Calculated properties

Q: What does r²SCAN give for type-I clathrate Ba4Zn3Ge20?
A: The density is 5.84 g/cm³, the cohesive energy is 3.67 eV/atom and the states at Fermi level is 0.196 per eV per atom.

Q: What does r²SCAN give for Zr3Mn3Sn2Si (P-62m)?
A: The density is 6.89 g/cm³, the energy above competing phases is 15 meV/atom, the cohesive energy is 4.73 eV/atom and the states at Fermi level is 0.46 per eV per atom.

Task: estimate the r²SCAN result for HfAuAl (#216).
Answer: density 11.01 g/cm³, energy above competing phases 25 meV/atom and cohesive energy 5.08 eV/atom

Q: What does r²SCAN give for LaNiO3 (P63/mmc)?
A: The density is 7.22 g/cm³, the energy above competing phases is 65 meV/atom, the cohesive energy is 5.84 eV/atom and the states at Fermi level is 0.05 per eV per atom.
In the lab, LaNiO3 (rhombohedral, R-3c) shows a density of 7.219 g/cm³.